Computed values

| formula | space group | case | theory | remark | result |
|---|---|---|---|---|---|
| TiAgIn | C2/m | - | hybrid DFT (HSE06) | - | density of states within about 0.2 eV of the Fermi level 0.353 states/eV per atom; spin polarisation near the Fermi level 22.29 %; largest spin moment on one atom 1.064 μB |
| K2TlBr3 | Immm | (010) slab, 9.8 Å film | DFT (r2SCAN) | - | ionization potential 5.8 eV |
| ZrSi2C3 | Pmm2 | neutral C vacancy (VC) (site 4 of 4), 48-atom cell | DFT (PBEsol) | - | calculated gap between filled and empty levels 0.000 eV |
| CaZn7O8 | P3m1 | - | WC | - | energy of formation -1.7 eV per atom |
| Y2TeSe | P4mm | - | HISS | - | density of states within about 0.4 eV of the Fermi level 0.415 states/eV per atom |
| Mo3Ru5 | P-6m2 | - | PET-MAD-S 1.6 (machine-learned potential) | - | shear modulus (Hill average) 49.49 GPa; Young's modulus (Hill average) 138.3 GPa; elastic constant C11 275.0 GPa; elastic constant C12 214.7 GPa; elastic constant C13 163.8 GPa; elastic constant C33 407.1 GPa |
| LuLaO2 | R-3m | - | r2SCAN+D4 | - | volume 15 Å³ per atom |
| KInSbH | R3m | - | HISS | doubtful | hole mass (harmonic mean over directions) 0.220 m_e |